Q: What does DFT-LDA give for polar Pca2₁ HfO2 containing Mg on 3.12% of cation sites together with compensating O-site vacancies on 1.56% of O sites ((001) film at +3% biaxial strain, one quasi-random Hf31MgO63 cell) (remark: not checked against measurements)?
A: The lattice constant a is 5.329 Å, the lattice constant b is 5.124 Å and the lattice constant c is 4.919 Å.

Q: What does DFT (PBEsol) give for polar Pca2₁ HfO2 containing Sr on 3.12% of cation sites together with compensating O-site vacancies on 1.56% of O sites ((001) film at -2% biaxial strain, one quasi-random Hf31SrO63 cell) (remark: not checked against measurements)?
A: The lattice constant a is 5.135 Å, the lattice constant b is 4.922 Å and the lattice constant c is 5.135 Å.

Q: What does r²SCAN+rVV10 give for Si/C co-substituted wurtzite AlN (2.08% of cation sites Si, 2.08% of anion sites C) (stress-free, one quasi-random Al47SiCN47 cell) (remark: not checked against measurements)?
A: The lattice constant a is 3.104 Å and the lattice constant c is 4.974 Å.

Q: What does DFT (PBEsol) give for HfO2 (Pca2₁) ((101) film at +1% biaxial strain) (remark: not checked against measurements)?
A: The lattice constant a is 5.232 Å, the lattice constant b is 5.068 Å and the lattice constant c is 5.046 Å.

Task: estimate the DFT (PBEsol) result for a rutile-based superlattice of TiO2 and SnO2 layered parallel to the (001) plane (5 and 1 cation planes in turn, stress-free, space group Cmcm, the ideal rutile cell's axes a ≤ b) (remark: not checked against measurements; the rutile cell can't hold a distortion that may lower it).
Answer: lattice constant a 4.629 Å, lattice constant b 4.629 Å, lattice constant c 2.988 Å, volume per formula unit 32.01 Å³ and largest deviation of a cell angle from 90° 0.3 degrees

Task: estimate the DFT (PBEsol) result for Ir2P [Fm-3m] (remark: the lattice has imaginary phonons at 295 K in one or more functionals).
Answer: lattice constant a 5.5332 Å
When it is measured, a = 5.54 Å (cubic).

Q: What does DFT (PBEsol) give for rock salt Al0.67Sc0.33N with B on 4.17% of the cation sites (stress-free, one quasi-random Al30Sc16B2N48 cell) (remark: not checked against measurements)?
A: The lattice constant a is 4.218 Å.

Task: estimate the DFT (r2SCAN) result for intermetallic NiAl [Pm-3m] (under a constant hydrostatic pressure of 4 GPa).
Answer: lattice constant a 2.840 Å
Experiment gives NiAl (B2, Pm-3m) at ambient pressure a = 2.882 Å.

Task: estimate the r²SCAN+rVV10 result for layered hexagonal (held flat) GaN with Er on 8.33% of the cation sites (stress-free, one quasi-random Ga44Er4N48 cell) (remark: not checked against measurements).
Answer: lattice constant a 3.361 Å and lattice constant c 4.701 Å

Task: estimate the DFT (r2SCAN) result for zinc-blende-type AlN alloyed with La at a cation fraction of 25% (stress-free, one quasi-random Al36La12N48 cell) (remark: not checked against measurements).
Answer: lattice constant a 4.660 Å

Q: What does r²SCAN+rVV10 give for rock salt Al0.75Sc0.25N with Be on 12.5% of the cation sites and compensating vacancies on 4.17% of the N sites (stress-free, one quasi-random Al30Sc12Be6N46 cell) (remark: not checked against measurements)?
A: The lattice constant a is 4.182 Å.

Task: estimate the DFT (PBEsol) result for wurtzite AlN with 8.33% Mg and 8.33% Hf on the cation sublattice ((0001) film at -1% biaxial strain, one quasi-random Al40Mg4Hf4N48 cell) (remark: not checked against measurements).
Answer: lattice constant a 3.148 Å and lattice constant c 5.043 Å